Computed values

With HSE06, we obtain for a (101) film of Sr2YCu3O6 (about 11 Å thick (on the ordered crystal's own axes)) an electronic DOS in a window of about ±0.2 eV centered on the Fermi energy of 0.140 states/eV per atom.
Calculations on Cu3Zn [C2/m, No. 12] with r2SCAN yield a lattice parameter a of 5.118 angstrom, a b of 5.118 angstrom and a unit cell dimension c of 7.715 angstrom.
With LDA, we obtain for the (0001) surface plane of Ca3Mg4 [P6_3/m, No. 176] (13.6-Å-thick slab) (remark: doubtful: it includes the strain energy of another functional's geometry) a surface formation energy of 0.61 J m-2.
Calculations on WSnS3Te [Imm2, No. 44] with r2SCAN yield a lattice parameter a of 6.698 angstrom, a b of 8.783 angstrom, a unit cell dimension c of 10.97 angstrom, a volumetric mass density of 5.418 g/cc, a mean nearest-neighbor separation of 2.481 angstrom and a minimum atomic pair distance r_min of 2.306 angstrom.